{"formula": "BaY₅Zn₆", "sg": "Cmmm, No. 65", "xc": "r²SCAN", "states at the Fermi level [per eV per atom]": 0.72}
{"formula": "Pd₅Au₆Zn", "sg": "Immm, No. 71", "xc": "r²SCAN", "states at the Fermi level [per eV per atom]": 0.31}